Mo2K6O9 (P-3m1) / r²SCAN / magnetic moment per atom 0.00 μB/atom
C14 Laves phase Cu3Mg2Si, (0001) surface / r²SCAN / surface energy σ 1.51 J m-2
Sc5Lu6BO18 (Cm) / a learned potential, on a structure that the potential relaxed and DFT didn't / mean atomic volume of the structure optimised with a machine-learned potential and not with DFT 12.34 Å^3/atom / formation energy from a machine-learning potential on its own relaxed structure without DFT relaxation -3.750 eV atom⁻¹ / energy relative to competing phases from a machine-learning potential, on a geometry optimized with the potential but not with DFT 157 meV/atom
Ac2O3 (P-3m1) / r²SCAN+rVV10 / E_f -3.66 eV atom⁻¹